First-principles data

the gas-phase dissociative ionization e⁻ + TaOF3 → TaOF2 + F⁺ + 2 e⁻ by ωB97M-V//ωB97X-D3(BJ) (remark: not checked against measurements) => thermochemical threshold at 0 K 23.96 eV
the gas-phase dissociative electron attachment e⁻ + GeF4(OMe2) → GeF4⁻ + Me2O by r2SCAN-D4//ωB97X-D3(BJ) (remark: not checked against measurements) => thermochemical threshold at 0 K -1.06 eV
gas-phase dissociative electron attachment e⁻ + ZrCpF3 → ZrF3⁻ + Cp by ωB97M-V//ωB97X-D3(BJ) (remark: not checked against measurements) => thermochemical threshold at 0 K 3.18 eV
dissociative attachment of an electron to an isolated Mn(O2CH) molecule yielding O2CH⁻ and atomic Mn by B2GP-PLYP-D3(BJ)//ωB97X-D3(BJ) (remark: not checked against measurements) => thermochemical threshold at 0 K 0.26 eV
gas-phase DI channel e⁻ + WF3(NH2) → 2e⁻ + WF2(NH2)⁺ + F by PBE0-D3(BJ)//ωB97X-D3(BJ) (remark: not checked against measurements; a ground state's spin is unsure) => thermochemical threshold at 0 K 12.70 eV
gas-phase ion-pair formation e⁻ + V(OMe)2 → V(OMe)⁺ + OCH3⁻ + e⁻ by ωB97M-V//ωB97X-D3(BJ) (remark: not checked against measurements) => thermochemical threshold at 0 K 9.67 eV
gas-phase dissociative ionization e⁻ + RuMeF2 → RuF2 + CH3⁺ + 2 e⁻ by CCSD(T)//ωB97X-D3(BJ) (remark: not checked against measurements) => thermochemical threshold at 0 K 11.80 eV
H-loss channel forming NCO⁻ in DEA to gaseous HNCO, parent molecule: isocyanic acid by B2GP-PLYP-D3(BJ)//ωB97X-D3(BJ) (remark: not checked against measurements) => thermochemical threshold at 0 K 1.13 eV
gas-phase dissociative ionization e⁻ + Ir(OMe)3 → Ir(OMe)2⁺ + OCH3 + 2 e⁻ by CCSD(T)//ωB97X-D3(BJ) (remark: not checked against measurements) => thermochemical threshold at 0 K 10.08 eV
gas-phase dissociative electron attachment e⁻ + Sc(MeCp)2 → Sc(MeCp) + MeCp⁻ by r2SCAN-D4//ωB97X-D3(BJ) (remark: not checked against measurements) => thermochemical threshold at 0 K 2.73 eV
gas-phase dissociative ionization e⁻ + GaMe(AsH3) → GaMe + AsH3⁺ + 2 e⁻ by ωB97M-V//ωB97X-D3(BJ) (remark: not checked against measurements) => thermochemical threshold at 0 K 9.79 eV
gas-phase DI channel e⁻ + RhOBr → 2e⁻ + RhO⁺ + Br by r2SCAN-D4//ωB97X-D3(BJ) (remark: not checked against measurements) => thermochemical threshold at 0 K 11.86 eV
gas-phase DI channel e⁻ + CH2FCF3 → 2e⁻ + CH2FCF2⁺ + F, parent molecule: 1,1,1,2-tetrafluoroethane by r2SCAN-D4//ωB97X-D3(BJ) => thermochemical threshold at 0 K 13.56 eV
CF2Br⁻ formation by electron impact on gas-phase CF2BrCF2Br (ion-pair channel, with CF2Br⁺ as co-product), parent molecule: 1,2-dibromotetrafluoroethane by r2SCAN-D4//ωB97X-D3(BJ) (remark: not checked against measurements) => thermochemical threshold at 0 K 9.68 eV
gas-phase dissociative ionization e⁻ + PH(iPr) → P(iPr)⁺ (rearranged) + H + 2 e⁻ by ωB97M-V//ωB97X-D3(BJ) (remark: not checked against measurements) => thermochemical threshold at 0 K 11.08 eV
the gas-phase ion-pair formation e⁻ + MnO3Cl → MnO3⁺ (rearranged) + Cl⁻ + e⁻ by r2SCAN-D4//ωB97X-D3(BJ) (remark: not checked against measurements; the double hybrid and the other functionals disagree) => thermochemical threshold at 0 K 10.62 eV